monoclinic P21/c HfO2 co-doped with Y (9.38%) and V (9.38%) on the cation sublattice, 0 GPa, Hf26Y3V3O64 quasirandom supercell, single configuration / r²SCAN / average clamped static dielectric constant: 21.7 / minimum principal static dielectric constant (clamped, constant strain): 16.8 / ε2^S (static, ε1^S ≤ ε2^S ≤ ε3^S, principal values): 23.0 / largest principal static εr at constant strain: 25.3
rutile TiO2 with 2 Al for Ti and 1 Mo for Ti in 8 formula units, lowest arrangement found, stress-free, space group Imm2, the ideal rutile cell's axes a ≤ b, single domain at 0 K and fixed strain / LDA (remark: the same calculation in r2SCAN+rVV10 missed its lab check; functionals give different space groups; the cell is polar, so this may be a frozen ferroelectric's response; undoped rutile TiO2 comes out much too soft) / orientationally averaged static dielectric constant: 98.1 / static dielectric constant along a: 115 / εb(0): 115 / c-axis static dielectric constant: 64.1
(Sc, Li)-codoped rock-salt MgO (1 Sc and 1 Li replacing Mg, 16 formula units), lowest-energy arrangement found, stress-free, space group I4/mmm, pseudocubic axes with a ≤ b ≤ c, single domain at 0 K, clamped strain / r2SCAN+rVV10 with PBEsol's Born charges and ε∞ (remark: this method missed its lab check; r2SCAN+rVV10 misses the rise in permittivity seen in real (Be,Mg)O films) / orientationally averaged static dielectric constant: 10.6 / static dielectric constant along a: 10.6 / εb(0): 10.6 / c-axis static dielectric constant: 10.8
perovskite SrHfO3:In,F (1 In_Hf + 1 F_O per 8 f.u.), minimum-energy configuration among those sampled, fully optimized, P1 symmetry, a ≤ b ≤ c in pseudocubic notation, monodomain, clamped-cell response at 0 K / r2SCAN+rVV10 with PBEsol's Born charges and ε∞ (remark: this method missed its lab check) / orientationally averaged static dielectric constant: 24.6 / static dielectric constant along a: 23.6 / εb(0): 23.7 / c-axis static dielectric constant: 26.5
Al,Cl-codoped t-Hf0.5Zr0.5O2 (P42/nmc) with 6.25% Al on the cation sublattice and 3.12% Cl on the anion sublattice, 0 GPa, Hf15Zr15Al2O62Cl2 quasirandom supercell, single configuration / r²SCAN (remark: the same calculation in r2SCAN+rVV10 missed its lab check; the tetragonal cell is distorted, and is tetragonal only on average; the cell is held, and may deform if free) / average clamped static dielectric constant: 59.3 / minimum principal static dielectric constant (clamped, constant strain): 18.1 / ε2^S (static, ε1^S ≤ ε2^S ≤ ε3^S, principal values): 60.1 / largest principal static εr at constant strain: 99.8
monoclinic (P21/c) HfO2 with La on 6.25% of the cation sites and W on 3.12% of the cation sites, stress-free, one quasi-random Hf29La2WO64 cell / r²SCAN / average clamped static dielectric constant: 19.6 / minimum principal static dielectric constant (clamped, constant strain): 15.7 / ε2^S (static, ε1^S ≤ ε2^S ≤ ε3^S, principal values): 20.3 / largest principal static εr at constant strain: 22.8
polar orthorhombic (Pca21) ZrO2 with Mg on 6.25% of the cation sites and Nb on 12.5% of the cation sites, stress-free, one quasi-random Zr26Nb4Mg2O64 cell / GGA-PBEsol / average clamped static dielectric constant: 28.3 / εa at fixed strain (static, long axis): 24.1 / constant-strain static dielectric constant, b-axis component: 30.9 / static dielectric constant along the polar c axis at fixed strain: 30.0
anatase TiO2 with 1 Pb for Ti and 2 F for O in 16 formula units, lowest arrangement found, stress-free, space group P-4m2, the ideal anatase cell's axes a ≤ b, single domain at 0 K and fixed strain / LDA (remark: the same calculation in r2SCAN+rVV10 missed its lab check) / orientationally averaged static dielectric constant: 38.5 / static dielectric constant along a: 44.7 / εb(0): 44.7 / c-axis static dielectric constant: 26.0
Mg- and Mo-codoped o-HfO2 (Pca2₁), Mg at 3.12% and Mo at 3.12% of the cation sublattice, 0 GPa, Hf30MgMoO64 quasirandom supercell, single configuration / HSE / average clamped static dielectric constant: 22.6 / εa at fixed strain (static, long axis): 19.3 / constant-strain static dielectric constant, b-axis component: 24.0 / static dielectric constant along the polar c axis at fixed strain: 24.5
Sr+Ta co-substituted Hf0.5Zr0.5O2 with the tetragonal P42/nmc structure (cation-site fractions: 6.25% Sr, 12.5% Ta), 0 GPa, Hf13Zr13Ta4Sr2O64 quasirandom supercell, single configuration / LDA (remark: the same calculation in r2SCAN+rVV10 missed its lab check; the tetragonal cell is distorted, and is tetragonal only on average) / average clamped static dielectric constant: 30.0 / minimum principal static dielectric constant (clamped, constant strain): 26.1 / ε2^S (static, ε1^S ≤ ε2^S ≤ ε3^S, principal values): 29.3 / largest principal static εr at constant strain: 34.5
polar orthorhombic (Pca21) Hf0.5Zr0.5O2 with Y on 6.25% of the cation sites and Cl on 3.12% of the anion sites, 0 GPa, Hf15Zr15Y2O62Cl2 quasirandom supercell, single configuration / r2SCAN+rVV10 / average clamped static dielectric constant: 23.3 / εa at fixed strain (static, long axis): 20.5 / constant-strain static dielectric constant, b-axis component: 24.6 / static dielectric constant along the polar c axis at fixed strain: 24.7
P42/nmc ZrO2 with Se replacing 3.12% of the anions, Zr32O62Se2 supercell, cell shape and volume relaxed to zero stress / GGA-PBEsol (remark: the same calculation in r2SCAN+rVV10 missed its lab check; the tetragonal cell is distorted, and is tetragonal only on average; the cell is held, and may deform if free) / average clamped static dielectric constant: 38.6 / minimum principal static dielectric constant (clamped, constant strain): 21.8 / ε2^S (static, ε1^S ≤ ε2^S ≤ ε3^S, principal values): 44.2 / largest principal static εr at constant strain: 49.9
polar orthorhombic (Pca21) ZrO2 with Sn on 6.25% of the cation sites, (111) film at -2% biaxial strain, one quasi-random Zr30Sn2O64 cell / LDA (remark: not checked against measurements) / average clamped static dielectric constant: 23.0 / static dielectric constant normal to the film at fixed strain: 24.0 / orientationally averaged ε∞: 5.49 / εa at fixed strain (static, long axis): 19.9 / constant-strain static dielectric constant, b-axis component: 24.2 / static dielectric constant along the polar c axis at fixed strain: 24.9
m-Hf0.5Zr0.5O2 (space group P21/c) with substitutional Gd at 6.25% and Ge at 3.12% of cation sites plus charge-compensating vacancies at 1.56% of O sites, 0 GPa, Zr15Hf14Gd2GeO63 quasirandom supercell, single configuration / GGA-PBEsol / average clamped static dielectric constant: 19.3 / minimum principal static dielectric constant (clamped, constant strain): 16.2 / ε2^S (static, ε1^S ≤ ε2^S ≤ ε3^S, principal values): 20.0 / largest principal static εr at constant strain: 21.7
KNbO3 (perovskite), monodomain P1 phase in a (110) film, misfit strain um = +2%, pseudocubic axes a ≤ b, constant-strain conditions, T = 0 K / GGA-PBEsol (remark: the same calculation in r2SCAN+rVV10 missed its lab check; functionals disagree over twofold along one direction; functionals give different space groups; the cell is polar, so this may be a frozen ferroelectric's response; one mode may be slightly unstable) / orientationally averaged static dielectric constant: 35.3 / static εr perpendicular to the film surface: 45.4 / static dielectric constant along a: 46.6 / εb(0): 37.4 / c-axis static dielectric constant: 21.9
anatase TiO2 co-doped with 1 Ga and 1 V on Ti sites per 16 formula units, stress-free P1 cell, most stable atomic arrangement found, axes from the ideal anatase lattice (a ≤ b), evaluated for a single domain at 0 K with strain clamped / GGA-PBEsol (remark: the same calculation in r2SCAN+rVV10 missed its lab check; the cell is polar, so this may be a frozen ferroelectric's response) / orientationally averaged static dielectric constant: 47.7 / static dielectric constant along a: 57.4 / εb(0): 51.6 / c-axis static dielectric constant: 34.0
Ruddlesden-Popper Sr4Hf3O10, (001) film at +2% biaxial strain, space group P21/c, the ideal Ruddlesden-Popper cell's axes a ≤ b, single domain at 0 K and fixed strain / r2SCAN+rVV10 with PBEsol's Born charges and ε∞ (remark: not checked against measurements; the Ruddlesden-Popper cell can't hold tilts that may lower it) / orientationally averaged static dielectric constant: 37.4 / static εr perpendicular to the film surface: 17.9 / static dielectric constant along a: 47.2 / εb(0): 47.2 / c-axis static dielectric constant: 17.9
perovskite SrHfO3 with 1 Bi for Sr and 1 Na for Sr in 8 formula units, lowest arrangement found, stress-free, space group P1, pseudocubic axes a ≤ b ≤ c, single domain at 0 K and fixed strain / r2SCAN+rVV10 with PBEsol's Born charges and ε∞ (remark: this method missed its lab check; functionals give different space groups; the cell is polar, so this may be a frozen ferroelectric's response; its force constants are noisier than usual) / orientationally averaged static dielectric constant: 39.1 / static dielectric constant along a: 34.3 / εb(0): 47.1 / c-axis static dielectric constant: 36.1
polar orthorhombic (space group No. 29) HfO2 co-substituted with La (3.12% of cation sites) and Y (3.12% of cation sites) plus compensating O-site vacancies (1.56% of O sites), 0 GPa, Hf30LaYO63 quasirandom supercell, single configuration / r2SCAN+rVV10 / average clamped static dielectric constant: 21.4 / εa at fixed strain (static, long axis): 19.3 / constant-strain static dielectric constant, b-axis component: 22.4 / static dielectric constant along the polar c axis at fixed strain: 22.5
tetragonal (P42/nmc) ZrO2 with Y on 3.12% of the cation sites, Gd on 3.12% of the cation sites and compensating vacancies on 1.56% of the O sites, stress-free, one quasi-random Zr30YGdO63 cell / r²SCAN (remark: the same calculation in r2SCAN+rVV10 missed its lab check) / average clamped static dielectric constant: 47.2 / minimum principal static dielectric constant (clamped, constant strain): 20.7 / ε2^S (static, ε1^S ≤ ε2^S ≤ ε3^S, principal values): 58.8 / largest principal static εr at constant strain: 62.2
polar orthorhombic (Pca21) HfO2 with V on 12.5% of the cation sites and N on 6.25% of the anion sites, stress-free, one quasi-random Hf28V4O60N4 cell / HSE / average clamped static dielectric constant: 25.5 / εa at fixed strain (static, long axis): 19.6 / constant-strain static dielectric constant, b-axis component: 27.4 / static dielectric constant along the polar c axis at fixed strain: 29.6
tetragonal (P42/nmc) Hf0.75Zr0.25O2 with Ca on 3.12% of the cation sites and compensating vacancies on 1.56% of the O sites, stress-free, one quasi-random Hf23Zr8CaO63 cell / r²SCAN (remark: the same calculation in r2SCAN+rVV10 missed its lab check; linear only in small fields; functionals disagree widely) / average clamped static dielectric constant: 87.5 / minimum principal static dielectric constant (clamped, constant strain): 19.5 / ε2^S (static, ε1^S ≤ ε2^S ≤ ε3^S, principal values): 87.2 / largest principal static εr at constant strain: 155.7
P21/c monoclinic phase of HfO2 with Ce dopants occupying 12.5% of cation sites, in-plane cell vectors of the polar phase's (001) plane scaled by -2% biaxial strain, own orientation of lowest energy, one special quasi-random Hf28Ce4O64 cell / GGA-PBEsol (remark: not checked against measurements; the monoclinic phase is strongly distorted) / average clamped static dielectric constant: 20.5 / static relative permittivity perpendicular to the film plane, strain held fixed, long axis along the normal and twofold axis lying in the plane: 18.6 / orientationally averaged ε∞: 5.28 / minimum principal static dielectric constant (clamped, constant strain): 18.3 / ε2^S (static, ε1^S ≤ ε2^S ≤ ε3^S, principal values): 19.1 / largest principal static εr at constant strain: 24.0
Pca21-phase ZrO2 with strontium on 3.12% of its cation sites, 1.56% of its O sites vacant to compensate and a further 1.56% vacant without compensation, 0 GPa, Zr31SrO62 quasirandom supercell, single configuration / r²SCAN (remark: not checked against measurements) / average clamped static dielectric constant: 26.3 / orientationally averaged ε∞: 5.16 / εa at fixed strain (static, long axis): 22.2 / constant-strain static dielectric constant, b-axis component: 27.6 / static dielectric constant along the polar c axis at fixed strain: 29.1
Ge+Sn co-substituted ZrO2 with the tetragonal P42/nmc structure (cation-site fractions: 3.12% Ge, 3.12% Sn), 0 GPa, Zr30GeSnO64 quasirandom supercell, single configuration / r²SCAN (remark: the same calculation in r2SCAN+rVV10 missed its lab check) / average clamped static dielectric constant: 50.4 / minimum principal static dielectric constant (clamped, constant strain): 18.4 / ε2^S (static, ε1^S ≤ ε2^S ≤ ε3^S, principal values): 63.9 / largest principal static εr at constant strain: 69.1
Ruddlesden-Popper phase Sr5Ti4O13 with 1 Ba substituted for Sr in a cell of 2 formula units, stress-free, space group P1, the ideal Ruddlesden-Popper cell's axes a ≤ b, single domain at 0 K and fixed strain / GGA-PBEsol (remark: the same calculation in r2SCAN+rVV10 missed its lab check; a very soft mode makes the permittivity uncertain along one axis; functionals disagree over twofold along one direction; functionals disagree on whether it's polar; the cell is polar, so this may be a frozen ferroelectric's response) / orientationally averaged static dielectric constant: 327 / static dielectric constant along a: 493 / εb(0): 434 / c-axis static dielectric constant: 52.6
t-phase Hf0.5Zr0.5O2 (space group P42/nmc) with 6.25 cation% Sn, in-plane cell vectors of the polar phase's (111) plane scaled by +2% biaxial strain, own orientation of lowest energy, one special quasi-random Hf15Zr15Sn2O64 cell / GGA-PBEsol (remark: the same calculation in r2SCAN+rVV10 missed its lab check; the tetragonal cell is distorted, and is tetragonal only on average) / average clamped static dielectric constant: 42.6 / zero-frequency out-of-plane permittivity, strain-clamped, with the fourfold axis roughly 55° from the film normal: 28.4 / minimum principal static dielectric constant (clamped, constant strain): 18.8 / ε2^S (static, ε1^S ≤ ε2^S ≤ ε3^S, principal values): 34.3 / largest principal static εr at constant strain: 74.8
tetragonal (P42/nmc) phase of Hf0.5Zr0.5O2 doped with Zn on 3.12% of cation sites, with 1.56% of the O sites vacant for charge compensation, in-plane cell vectors of the polar phase's (111) plane scaled by +2% biaxial strain, own orientation of lowest energy, one special quasi-random Zr16Hf15ZnO63 cell / r²SCAN (remark: the same calculation in r2SCAN+rVV10 missed its lab check; the tetragonal cell is distorted, and is tetragonal only on average) / average clamped static dielectric constant: 34.6 / zero-frequency out-of-plane permittivity, strain-clamped, with the fourfold axis roughly 55° from the film normal: 30.2 / minimum principal static dielectric constant (clamped, constant strain): 19.6 / ε2^S (static, ε1^S ≤ ε2^S ≤ ε3^S, principal values): 39.1 / largest principal static εr at constant strain: 45.3
P21/c monoclinic phase of Hf0.5Zr0.5O2 with Ti dopants occupying 12.5% of cation sites, in-plane cell vectors of the polar phase's (111) plane scaled by +2% biaxial strain, own orientation of lowest energy, one special quasi-random Hf14Zr14Ti4O64 cell / GGA-PBEsol (remark: not checked against measurements) / average clamped static dielectric constant: 23.7 / static κ normal to the film at fixed strain, with the long axis about 55° and the 2-fold axis about 55° off the film normal and the normal in the obtuse angle: 25.1 / orientationally averaged ε∞: 5.59 / minimum principal static dielectric constant (clamped, constant strain): 18.3 / ε2^S (static, ε1^S ≤ ε2^S ≤ ε3^S, principal values): 26.3 / largest principal static εr at constant strain: 26.7
a (001) superlattice of anatase TiO2 and SnO2, 5 and 1 cation planes in turn, stress-free, space group I-4m2, the ideal anatase cell's axes a ≤ b, single domain at 0 K and fixed strain / GGA-PBEsol (remark: the same calculation in r2SCAN+rVV10 missed its lab check) / orientationally averaged static dielectric constant: 50.3 / static permittivity ε⊥ perpendicular to the layers: 21.3 / static dielectric constant along a: 64.8 / εb(0): 64.8 / c-axis static dielectric constant: 21.3
monoclinic P21/c Hf0.5Zr0.5O2 co-doped with Sc (12.5%) and Mo (6.25%) on the cation sublattice, 0 GPa, Hf13Zr13Sc4Mo2O64 quasirandom supercell, single configuration / r²SCAN / average clamped static dielectric constant: 20.4 / minimum principal static dielectric constant (clamped, constant strain): 16.3 / ε2^S (static, ε1^S ≤ ε2^S ≤ ε3^S, principal values): 21.3 / largest principal static εr at constant strain: 23.7
Sc,H-codoped monoclinic HfO2 (P21/c) with Sc on 6.25% of cation sites and H on 3.12% of anion sites, 0 GPa, Hf30Sc2O62H2 quasirandom supercell, single configuration / HSE / average clamped static dielectric constant: 16.6 / minimum principal static dielectric constant (clamped, constant strain): 14.2 / ε2^S (static, ε1^S ≤ ε2^S ≤ ε3^S, principal values): 17.1 / largest principal static εr at constant strain: 18.4